{"compound": "Ir₃Ge (iridium germanide)", "space_group": "I4/mcm, tetragonal", "method": "PBEsol", "DOS within ~0.4 eV of E_F [states/eV per atom]": 0.623, "Hill shear modulus [GPa]": 124.5, "VRH Young's modulus [GPa]": 329.7, "C11 [GPa]": 489.9, "C12 [GPa]": 210.1, "C13 [GPa]": 227.4}
{"compound": "Au₃F₇Si", "space_group": "Cm, monoclinic", "system": "on the lattice of Ag3SiF7", "method": "MS0", "DOS within ~0.4 eV of E_F [states/eV per atom]": 0.221}
{"compound": "HfGe (hafnium germanide)", "space_group": "Pnma, orthorhombic", "method": "HSE06", "DOS within ~0.4 eV of E_F [states/eV per atom]": 0.214}
{"compound": "Zr₃TiV₂C₆ (zirconium titanium vanadium carbide)", "space_group": "P3m1, trigonal", "method": "r2SCAN", "DOS within ~0.4 eV of E_F [states/eV per atom]": 0.324}
{"compound": "Y3Lu3Al2O2", "space_group": "Fmmm", "method": "WC", "DOS within ~0.4 eV of E_F [states/eV per atom]": 0.583}
{"compound": "La4Pb3GeO4", "space_group": "I4mm", "method": "HSE12s+SOC", "remark": "doubtful", "DOS within ~0.4 eV of E_F [states/eV per atom]": 0.226}
{"compound": "OS₈W₃", "space_group": "Cmmm, orthorhombic", "system": "at 6 GPa", "method": "PBEsol", "DOS within ~0.4 eV of E_F [states/eV per atom]": 0.518}
{"compound": "Zr3NbPd8", "space_group": "C2/m", "method": "BEEF-vdW", "DOS within ~0.4 eV of E_F [states/eV per atom]": 0.559}
{"compound": "La3Pt6Cu2Au", "space_group": "C2/m", "method": "PBEsol", "DOS within ~0.4 eV of E_F [states/eV per atom]": 0.265, "Hill shear modulus [GPa]": 33.09, "VRH Young's modulus [GPa]": 91.94, "maximum phonon frequency at Γ (simulation cell) [1/cm]": 176.4, "Poisson's ratio from the Hill-averaged bulk and shear moduli": 0.389, "longitudinal sound speed in the polycrystalline material [km/s]": 3.543}
{"compound": "ordered NbSe₀.₅S₁.₅", "space_group": "Cm, monoclinic", "method": "HSE06+D3(BJ)", "DOS within ~0.4 eV of E_F [states/eV per atom]": 0.460}
{"compound": "ScCoFeGe₂ (scandium cobalt iron germanide)", "space_group": "F222, orthorhombic", "method": "PBEsol", "DOS within ~0.4 eV of E_F [states/eV per atom]": 0.789}
{"compound": "C₂Hf₆O", "space_group": "P-31m, trigonal", "method": "WC", "DOS within ~0.4 eV of E_F [states/eV per atom]": 0.728}
{"compound": "Al₆As₃GaN₄", "space_group": "R3m, rhombohedral", "method": "SCAN+rVV10", "DOS within ~0.4 eV of E_F [states/eV per atom]": 0.109}
{"compound": "GeSi₄Sn", "space_group": "P3m1, trigonal", "system": "+1.6% uniaxial strain along [0001]", "method": "SCAN", "DOS within ~0.4 eV of E_F [states/eV per atom]": 0.086}
{"compound": "intermetallic Zr₄Ta₄AgAu₃", "space_group": "I4mm, tetragonal", "method": "rVV10", "DOS within ~0.4 eV of E_F [states/eV per atom]": 0.839}
{"compound": "S₇Sn₃TeV", "space_group": "P3m1, trigonal", "system": "on the lattice of Sn3ZrS7Te", "method": "rVV10+SOC", "DOS within ~0.4 eV of E_F [states/eV per atom]": 0.285, "maximum local spin moment [μ_B]": 1.410, "maximum magnitude of the site-projected orbital moment [μ_B]": 0.028}